First-principles data

We ran PBEsol on HSE06 geometries on a Hf atom occupying an Al lattice site (Hf_Al) in theta-aluminum oxide (C2/m, monoclinic) (charge 0, spin 1/2, on the Al site with 6 O at a mean 1.93 Å, about Cs symmetry, nucleus: O with 3 Al at 1.80 to 1.99 Å and 1 Hf at 2.25 Å, 2.25 Å from the atom with the most spin, mean of 2 alike) and found that its ¹⁷O hyperfine coupling (Axx + Ayy + Azz)/3 is -19.3 MHz, its ¹⁷O anisotropic hfi parameter (A∥ − a)/2 is -1.13 MHz, its CQ(¹⁷O) is 1.19 MHz and its atomic spin population (Voronoi partitioning) is 0.019 electrons.
We ran PBEsol on HSE06 geometries on Hf on Zr's site next to N on O's site in monoclinic ZrO2 (P21/c) (charge +2, spin 1/2, on the O site with 3 Zr at a mean 2.09 Å, about C1 symmetry, nucleus: O with 1 Hf at 2.13 Å and 3 Zr at 2.14 to 2.29 Å, 2.61 Å from the atom with the most spin) and found that its ¹⁷O hyperfine coupling (Axx + Ayy + Azz)/3 is -2.39 MHz, its ¹⁷O anisotropic hfi parameter (A∥ − a)/2 is -2.32 MHz, its CQ(¹⁷O) is -0.85 MHz and its atomic spin population (Voronoi partitioning) is 0.013 electrons.
When a Nb–N defect pair (Nb_Hf–N_O) in m-hafnia (charge +1, spin 1/2, on the O site with 3 Hf at a mean 2.08 Å, about C1 symmetry, nucleus: O with 1 Nb at 1.92 Å and 2 Hf at 2.15 to 2.23 Å, 2.65 Å from the atom with the most spin) is calculated with DD-PBE0 on HSE06 geometries (remark: this charge is never the stable one), the ¹⁷O hyperfine coupling (Axx + Ayy + Azz)/3 is -15.0 MHz, the ¹⁷O anisotropic hfi parameter (A∥ − a)/2 is -11.8 MHz, the CQ(¹⁷O) is -1.43 MHz and the atomic spin population (Voronoi partitioning) is 0.070 electrons.
When a Sr–Mg defect pair (Sr_Hf–Mg_Hf) in ordered Hf0.5Zr0.5O2 (Pc, monoclinic) (polar orthorhombic phase, Hf and Zr in alternate (001) planes, charge -1, spin 1/2, about C1 symmetry, nucleus: O with 1 O at 1.33 Å, 1 Mg at 2.04 Å, 1 Sr at 2.42 Å and 1 Zr at 2.50 Å, 1.33 Å from the atom with the most spin) is calculated with r²SCAN on HSE06 geometries (remark: this charge is never the stable one; in a test radical the isotropic part was over 25% off the all-electron value), the ¹⁷O hyperfine coupling (Axx + Ayy + Azz)/3 is -59.9 MHz and the ¹⁷O anisotropic hfi parameter (A∥ − a)/2 is -76.2 MHz.